First-principles data

MAX-phase Zr2InN was studied in PBEsol, where its E_f equals -1.22 eV atom⁻¹.
NaLiTe in P-62m was studied in PBEsol+D3 (remark: doubtful: it includes the strain energy of another functional's geometry), where its E_f equals -0.99 eV atom⁻¹.
Within r2SCAN+SOC, trigonal Ga2B4As3Sb3 in No. 156 is found to have an E_f of 0.08 eV atom⁻¹.
Within PBEsol, cubic ScAgPdIn in No. 216 is found to have an E_f of -0.60 eV atom⁻¹.
Within PBEsol, orthorhombic Sc9Hf2Zr in No. 71 is found to have an E_f of 0.05 eV atom⁻¹.
monoclinic Ca4NiPt3Ga2 in No. 8 was studied in PET-OMat-S (machine-learned potential), where its E_f equals -0.81 eV atom⁻¹.
Cu2ZnGeTe2Se2 in P1 was studied in PBEsol, where its E_f equals -0.23 eV atom⁻¹.
Within LDA, Zn2CoSn in P63/mmc (remark: doubtful: it includes the strain energy of another functional's geometry) is found to have an E_f of 0.04 eV atom⁻¹.
hexagonal Lu4SnC2P in No. 187 was studied in r²SCAN, where its E_f equals -0.89 eV atom⁻¹.
monoclinic V2NbC2 in No. 15 was studied in WC (remark: doubtful: it includes the strain energy of another functional's geometry), where its E_f equals -0.54 eV atom⁻¹.
Within PBEsol, Ag2Te2Se in C2/m is found to have an E_f of 0.03 eV atom⁻¹.
Within PBEsol, tetragonal Sc3Pt2Au in No. 123 is found to have an E_f of -1.09 eV atom⁻¹.
tetragonal NaAgIn2S4 in No. 82 was studied in LDA, where its E_f equals -0.70 eV atom⁻¹.
Within LDA, rhombohedral In3AlAs4 in No. 160 (remark: doubtful: it includes the strain energy of another functional's geometry) is found to have an E_f of -0.25 eV atom⁻¹.
Within r2SCAN+D3(BJ), rhombohedral CaLaAsS in No. 160 is found to have an E_f of -2.12 eV atom⁻¹.
Within HSE06, orthorhombic Li2GeSSe2 in No. 44 is found to have an E_f of -0.88 eV atom⁻¹.